First-principles data

PBE predicts that Ge3C (P21/m) (remark: without LO-TO splitting) has a top optical phonon of 659 cm⁻¹.
vdW-DF-cx gives cubic Au<sub>3</sub>La (Fm-3m) (remark: without LO-TO splitting) a top optical phonon of 146 cm⁻¹.
SevenNet-l3i5 (machine-learned potential) gives orthorhombic N<sub>5</sub>Sb<sub>3</sub> (Cmcm) (remark: without LO-TO splitting) a top optical phonon of 824 cm⁻¹.
PET-OMat-S (machine-learned potential) predicts that tetragonal AlAs<sub>2</sub>In<sub>2</sub>Sb (I-4m2) (under biaxial strain of -3% in the (001) plane, other dimensions fixed) (remark: without LO-TO splitting) has a top optical phonon of 341 cm⁻¹.
PBE gives trigonal CdSe<sub>2</sub>Zn (P3m1) (remark: without LO-TO splitting) a top optical phonon of 195 cm⁻¹.
PBEsol predicts that YIn2AlO6 (R3) (remark: without LO-TO splitting) has a top optical phonon of 638 cm⁻¹.
PBEsol gives cubic Al<sub>3</sub>GaN<sub>4</sub> (P-43m) ((001) biaxial strain, ε = -0.8%) (remark: without LO-TO splitting) a top optical phonon of 712 cm⁻¹.
PET-OMAD-S (machine-learned potential) gives trigonal BeCd<sub>2</sub>S<sub>2</sub>Se (P3m1) (remark: without LO-TO splitting) a top optical phonon of 588 cm⁻¹.